* CoW (space group Pmma, #51): DFT-PBEsol calculated density 15.84 g/cm3, mean nearest-neighbour (NN) spacing 2.573 angstrom, a-axis lattice constant 4.248 angstrom, b-axis lattice constant 2.638 angstrom, length of lattice vector c 4.541 angstrom, mean interatomic distance between tungsten and its 12 nearest neighbouring atoms 2.628 angstrom